## Zn5Au5Ba2 [Amm2, orthorhombic]
DFT (r2SCAN) results
average interband contribution to Im(ε) in the 800–2500 nm range: 45

## BiInCoLa4 [Cmcm, orthorhombic]
DFT (r2SCAN) results
average interband contribution to Im(ε) in the 800–2500 nm range: 29